With optPBE-vdW, we obtain for the Cl_Se defect in Pb2Sn2SeTe3 (No. 1) (1 out of 4) (remark: doubtful) a ΔE_sub of -0.39 eV.

Calculations on the (110) face of NbPd2 (No. 139) (9.4 Å thick film) with HSE06 yield a calculated band-gap energy of 0.00 eV.

Calculations on the neutral V_Si defect in SrZn2GeSi (No. 107) (25-atom cell, chemical potentials of the pure elements) with r2SCAN yield an energy of formation of 1.04 eV.

With PBEsol, we obtain for the (100) face of EuCuGa3 (No. 107) (8.4 Å thick film) (remark: not the ground state) a net magnetization of 1.42 Bohr magnetons per atom.

Calculations on Sr4Zn2N2AsP (No. 6) with PET-OMAD-S (machine-learned potential) yield a transverse elastic wave velocity in the polycrystal of 2.648 km/s and a θD from elastic constants of 314.3 K.

With PBEsol, we obtain for the (110) face of Hf5Ru4Co (No. 123) (4.5 Å thick film) an E_vac − EF of 4.21 eV.

With HSE06, we obtain for CaAgAl6 (No. 123) an electronic density of states near the Fermi level (within about 0.4 eV) of 0.213 states/eV per atom.

With HSE06, we obtain for the (110) face of B3 lithium chloride (15.4 Å thick film) an electron affinity (EA) of 1.33 eV.

Calculations on Ir substituting for Si in Si2CN4 (Aea2) (1 in 8) with PBEsol+SOC yield a cell spin magnetic moment of 0.919 μB, a largest atomic spin magnetic moment of 0.422 μB and a maximum on-site orbital magnetic moment (absolute value) of 0.111 μB.

With vdW-DF-C09, we obtain for Sr4Mg3 (Cmmm) an electronic density of states near the Fermi level (within about 0.4 eV) of 1.006 states/eV per atom.

Calculations on TaNbO5 (No. 8) with PBEsol+SOC yield a harmonic mean of the directional hole effective masses of 1.218 m0.

With r2SCAN, we obtain for the (10-10) face of Zn2Al7 (No. 162) (16.9 Å thick film) a mean nearest-neighbour distance of 2.737 Å, a film thickness (nucleus to nucleus) of 15.23 Å and a closest atom–atom distance of 2.675 Å.